First-principles data

## amorphous SiO2 surface with OH at an areal density of 4.1 nm⁻², C atom (in a molecule with no bond to the surface; bonded to 2 H, N and C) of intact adsorbed (3-aminopropyl)triethoxysilane, coverage 0.69 per nm²
PBEsol ΔSCF on r2SCAN+rVV10 geometries results
remark: its lab check passed, but had no case like this; one small patch, and a learned potential made the glass; the surface is metastable, as it has a lower form
C 1s core ionization energy (relative to the vacuum level of the surface with no adsorbate, calibrated using one experimental peak): 291.36 eV

## bond scission of adsorbed Mo(CH2CHCH2) that gives Mo(CH2CCH2)* and H* on molybdenum (111)
RPBE//rev-vdW-DF2 results
intrinsic activation energy of the surface step, from the adsorbed reactant: 1.00 eV

## 2H-MoS2, C incorporated on the S sublattice, 2H polytype, at the measured lattice, charge 0, C3v symmetry
DFT (PBEsol) results
average C–Mo bond length over 3 bonds to the defect C: 2.015 Å

## otherwise H-terminated Si(110), reaction SiH4(g) → SiH3* + H* (dissociative adsorption) at two bonded surface atoms (bare Si and bare Si), 1.25 nm² cell
transition-state theory on HSE06-D3(BJ)//r2SCAN+rVV10 results
remark: r2SCAN+rVV10 missed its lab check on barriers
base-10 logarithm of the per-site rate (s⁻¹, per free site) of barrier crossing from the gas at 1 Torr and 400 °C: 2.8
base-10 logarithm of the per-site rate (s⁻¹, per free site) of barrier crossing from the gas at 1 Torr and 600 °C: 2.8
base-10 logarithm of the per-site rate (s⁻¹, per free site) of barrier crossing from the gas at 1 Torr and 800 °C: 2.8
base-10 logarithm of the per-site rate (s⁻¹, per free site) of barrier crossing from the gas at 1 Torr and 1000 °C: 2.9
log10[k(400 °C)/s⁻¹], starting from the adsorbed state: 9.3
log10[k(600 °C)/s⁻¹], starting from the adsorbed state: 9.9

## gas-phase reaction Ir(C5Me5)(CO)2 + H2 → IrH(CO)2 + C5Me5H
ωB97M-V//PBE0-D3(BJ) results
remark: not checked against measurements
ΔH_rxn at 298 K: 220.0 kJ/mol
ΔG_rxn at 298 K and 1 bar: 196 kJ/mol
ΔG_rxn at 500 K and 1 bar: 180 kJ/mol
ΔG_rxn at 700 K and 1 bar: 165 kJ/mol

## splitting of surface-bound NH into adsorbed hydrogen and nitrogen atoms on Si-terminated NbSi2(10-12)
harmonic transition-state theory on r2SCAN+rVV10//rev-vdW-DF2 results
remark: the same calculation in rev-vdW-DF2 missed its lab check on barriers; the surface itself rearranges
log10 k_f(200 °C) in s⁻¹: -1.4
log10 k_f(300 °C) in s⁻¹: 1.2
log10 k_f(400 °C) in s⁻¹: 3.0
lg(k_rev/s⁻¹) at 300 °C, site-normalised, unit coverages: 1.9

## gaseous CCl, name: chloromethylidyne radical
CCSD(T)//ωB97X-D3(BJ) results
AIE: 8.79 eV
adiabatic electron affinity (AEA): 1.16 eV

## gaseous Fe(acac), name: (acetylacetonato)iron
PBE0-D3(BJ)//ωB97X-D3(BJ) results
remark: not checked against measurements; a ground state's spin is unsure
IP_vert: 6.54 eV
AIE: 6.18 eV
adiabatic electron affinity (AEA): 0.49 eV

## hcp-Ru STGB (11-23)[1-100] with Al solute, one solute atom per 0.83 nm²
DFT (PBEsol) results
remark: the same calculation in r2SCAN missed its lab check
impurity segregation energy from substitutional solution in bulk ruthenium, energetically most favourable site (negative if bound): -0.84 eV

## appearance of Cl⁺ from gaseous InHCl2 under electron impact (co-products: InHCl + 2 e⁻)
CCSD(T)//ωB97X-D3(BJ) results
remark: not checked against measurements
thermodynamic energy threshold E_thr at 0 K: 16.82 eV

## clean TiN(100) surface with an adsorbed In_2 cluster, lowest form found, unreacted with the surface
DFT (PBEsol) results
remark: the same calculation in r2SCAN+rVV10 missed its lab check
cluster binding energy per atom vs. separated adatoms on the surface (positive = bound): 0.41 eV
single-atom removal energy, referenced to an isolated adatom on the surface: 0.82 eV
average energy per atom needed to remove all atoms of the cluster from the surface to vacuum as free atoms: 2.28 eV

## interstitial Cu in a-SiOₓ with stoichiometry parameter x = 1.75, charge 0, mean over cells' lowest sites
r2SCAN meta-GGA results
remark: not checked against measurements; the glass is a bond-switching model
E_sol (ref. bulk Cu): 3.20 eV
solution energy relative to a free Cu atom: -0.69 eV

## elementary step Al(CH3)3* + * → Al(CH3)2* + CH3* on Rh(111)
rev-vdW-DF2 results
remark: this method puts whole depositions too far uphill
energy change of the surface reaction, each species adsorbed on its own: -0.24 eV

## interstitial H in amorphous Ga2O3, 180-atom sample no. 7
HISS + transition-state theory with r2SCAN prefactors results
remark: a learned potential made the glass; the activation energy is too high, to judge by measurements
activation energy for defect diffusion (charge +1, 100–400 °C): 1.40 eV
lg(D_0 / cm² s⁻¹), charge state +1, Arrhenius fit over 100–400 °C: -1.2

## α-Al2O3 (R-3c, rhombohedral), interstitial F, charge -1, no free-carrier scattering, 1e20 defects/cm³
r2SCAN + T-matrix and Boltzmann transport results
remark: this method missed its lab check on dopants that give free carriers; the defect's scattering is probably a little low
mode-averaged phonon-defect scattering rate at 2 THz with only the interatomic force constants (IFCs) perturbed: 0.50 ns⁻¹
mode-averaged phonon-defect scattering rate at 3 THz with only the interatomic force constants (IFCs) perturbed: 2.5 ns⁻¹
mode-averaged phonon-defect scattering rate at 4 THz with only the interatomic force constants (IFCs) perturbed: 7.9 ns⁻¹
mode-averaged phonon-defect scattering rate at 6 THz with only the interatomic force constants (IFCs) perturbed: 63 ns⁻¹
mode-averaged phonon-defect scattering rate at 8 THz with only the interatomic force constants (IFCs) perturbed: 130 ns⁻¹
mode-averaged phonon-defect scattering rate at 12 THz with only the interatomic force constants (IFCs) perturbed: 160 ns⁻¹

## TiO2 glass, one H2O molecule, at one cell's bottleneck, centred 1.59 Å from the nearest atom of the undisturbed glass, closest contact H to O 1.38 Å
transition-state theory on r2SCAN+rVV10 results
remark: not checked against measurements; a learned potential made the glass; bonds of the glass change; for the intact gas, which may also react with the glass; the gas reacts beyond the saddle; a lower path may be missing; uncertain by an order of magnitude or more; a real film may be far more permeable
log10 of that cell's dilute-gas permeability in mol/(m s Pa) at 200 °C: -39.4
log10 of that cell's dilute-gas permeability in mol/(m s Pa) at 400 °C: -32.6

## non-crystalline In–Ga–Zn oxide with [In]:[Ga]:[Zn] = 3:1:1, O atom (bonded to 2 In and 1 Zn at 1.95 to 2.12 Å), defect-free, quenched sample 4
HSE06 on r2SCAN geometries results
remark: such values missed their lab check; a learned potential made the glass
nuclear quadrupole coupling constant C_Q of ¹⁷O: 5.29 MHz

## reaction Hf(CH3NCH2)(N(CH3)2)3* → Hf(N(CH3)2)3* + CH3NCH2* on Hf/N-terminated HfN(100)
rev-vdW-DF2 results
remark: this method missed its lab check; the program warned about an electronic state; no saddle, as the path falls straight to the products
peak energy of the proposed reaction pathway with respect to the adsorbed reactant: 1.29 eV

## non-crystalline In–Ga–Zn oxide with [In]:[Ga]:[Zn] = 2:1:1, O atom (bonded to 3 In and 1 Zn; 2.71 Å from the defect) at interstitial H (charge -1; as a hydroxyl; nearest metals In at 2.6 Å, Zn at 2.6 Å, In at 2.6 Å, In at 2.6 Å and Zn at 2.7 Å)
LAK on r2SCAN geometries results
remark: such values missed their lab check; a learned potential made the glass; it may ionize in a larger cell; metals trap two of the electrons, and in HSE06 such forms are almost never as stable as charge +1
nuclear quadrupole coupling constant C_Q of ¹⁷O: 2.38 MHz

## AlH3 adsorbed on the W(110) surface
rev-vdW-DF2 results
remark: this method missed its lab check on binding energies
harmonic ΔG_ads at 200 °C, 10 Pa: -2.29 eV
harmonic ΔG_ads at 300 °C, 10 Pa: -2.06 eV
harmonic ΔG_ads at 400 °C, 10 Pa: -1.82 eV

## non-crystalline InGaZnO4 formed by cooling at 3 kelvin per picosecond, O atom (bonded to 2 In and 1 Ga; 1.79 Å from the defect) at an O vacancy holding two H (charge +2; as one H on metal and a hydroxyl; the missing O was bonded to 3 In and 1 Zn; nearest metals In at 2.1 Å, In at 2.1 Å, In at 2.6 Å, Zn at 2.7 Å and Ga at 3.2 Å)
HSE06 on r2SCAN geometries results
remark: such values missed their lab check; a learned potential made the glass
nuclear quadrupole coupling constant C_Q of ¹⁷O: 3.45 MHz

## GaN, N self-interstitial adjacent to the N self-interstitial, charge +2, Cs symmetry, local vibrational mode: the 2nd highest of 8 found about its light atoms, shared by the defect's N and N
r2SCAN meta-GGA results
remark: the defect has a further local mode, which wasn't calculated
fraction of the mode's kinetic energy on the other of the two defect N atoms: 0.49
kinetic energy distribution (KED) fraction for one of the two N atoms in the defect: 0.32
mode kinetic energy fraction on N at 1.34 Å from the defect's N: 0.15
mode kinetic energy fraction on N at 1.36 Å from the defect's N: 0.04
angle of the mode eigenvector to the crystallographic c axis at the second of the defect's two nitrogen atoms: 84 deg

## Si–N bond-breaking reaction between HF and Si(NH2)2(OH)-N(SiH3)2 (silicon nitride in the cluster approximation) under aqueous conditions, 3 further explicit waters, etchant at 1 mol/L, associative path
PBE0-D3(BJ)/SMD//B3LYP-D4 results
remark: this method missed its lab check
free energy of adduct intermediate IM3 with respect to the isolated reactants at 25 °C: -57.1 kJ/mol
relative Gibbs energy of intermediate 4 (adduct, 25 °C, separated reactants taken as zero): 8.2 kJ/mol
G_rel (TS5, H transfer, 25 °C, zero at separated reactants): 11.4 kJ/mol
relative Gibbs energy of intermediate 5 (adduct, 25 °C, separated reactants = 0): 6.9 kJ/mol
ΔG(isolated reactants → TS6) at 25 °C with the Si-N bond breaking in TS6: 12.2 kJ/mol
G_rel of the product complex (25 °C, reference: infinitely separated reactants): -62.3 kJ/mol

## gaseous HfF2(OH), name: difluoro(hydroxo)hafnium
ωB97M-V without VV10//ωB97X-D3(BJ) results
remark: not checked against measurements
electronic contribution to the mean static polarizability: 7.67 Å³

## gaseous Co(SiCl3)(CO)2, name: dicarbonyl(trichlorosilyl)cobalt
binary-encounter-Bethe (BEB) theory on Hartree-Fock orbitals with an ωB97M-V threshold results
remark: not checked against measurements; its ionization threshold is unsure; Hartree-Fock's electronic state may differ from DFT's; a ground state's spin is unsure
total electron ionization cross section at 10 eV: 0.255 Å²
total electron ionization cross section at 12 eV: 0.665 Å²
total electron ionization cross section at 15 eV: 2.26 Å²
total electron ionization cross section at 20 eV: 5.73 Å²
total electron ionization cross section at 30 eV: 11.5 Å²
total electron ionization cross section at 50 eV: 16.9 Å²

## gas-phase formation of Nb(NH2NH)Cl4 and HCl from NbCl5 and N2H4 by protonolysis
PBE0-D3(BJ)//ωB97X-D3(BJ) results
remark: the same calculation in ωB97M-V missed its lab check on activation energies
TS enthalpy at 298 K relative to separated reactants (singlet pathway, step 2 of 2): -36.4 kJ/mol

## cerium-doped HfO2, monoclinic P21/c polymorph, 6.25% cation-site doping, clamped to the polar phase's (111) plane at +1% biaxial strain, in its own lowest orientation, one quasi-random Hf30Ce2O64 cell
HSE06 on r2SCAN+rVV10 geometries results
remark: not checked against measurements; the monoclinic phase is strongly distorted
theoretical band gap (counting any defect levels): 4.04 eV

## SiGe (F-43m) with Sn on 1.56% of the Ge sites (3.7×10²⁰ cm⁻³), ordered alloy, periodic array of neutral dopants, at the undoped r2SCAN lattice, no spin-orbit coupling
LAK on r2SCAN geometries results
remark: not checked against measurements
energy of the L valley above the CBM (undoped): 0.451 eV
doping-induced shift of the L valley relative to the conduction band edge: -0.002 eV

## acetic acid adsorbed on bare β-Si3N4(0001), coverage 0.67 per nm², intact
r2SCAN+rVV10 results
remark: not checked against measurements; the surface is metastable, as it has a lower form; at best metastable, as a reacted form is lower in r2SCAN+rVV10
energy of adsorption, negative when adsorption is favorable: -2.87 eV

## bare Cu(111) surface, ordered monolayer of the alkyne C20H38 (R-C≡CH → RCC* + ½ H2, R = octadecyl)
BEEF-vdW on rev-vdW-DF2 geometries results
remark: not checked against measurements; a small difference, which magnifies errors
ΔE_rxn per additional molecule for a coverage change from 3.64 to 4.55 nm⁻² (exothermic if negative): -0.8 eV
ΔE_rxn per additional molecule for a coverage change from 4.55 to 5.21 nm⁻² (exothermic if negative): -0.3 eV

## 6-atom Sb cluster on the Ti(0001) surface, lowest form found, unreacted with the surface
r2SCAN+rVV10 results
remark: this method missed its lab check; a larger cell may hold a lower, longer shape; the slab's magnetism may be an artefact; a cluster fell apart in this method
cluster binding energy per atom vs. separated adatoms on the surface (positive = bound): -0.14 eV
average energy per atom needed to remove all atoms of the cluster from the surface to vacuum as free atoms: 4.40 eV

## bare C54-TiSi2(001), MoCl5 adsorbed on a full inhibitor layer of butanethiol (bound by BuSH → C4H9S* + H*; 5.1 per nm²), less one molecule per cell,, 1.57 nm² cell
transition-state theory on rev-vdW-DF2//r2SCAN+rVV10 results
remark: not checked against measurements; the slab has a lower form; with estimated vibrations
Arrhenius activation energy E_a,des for desorption of the intact molecule, T = 400 °C: 1.57 eV
log10 k_des (k_des in s⁻¹) for desorption of the intact molecule at 250 °C: 2.3
log10 k_des (k_des in s⁻¹) for desorption of the intact molecule at 400 °C: 5.7
log10 k_des (k_des in s⁻¹) for desorption of the intact molecule at 550 °C: 7.8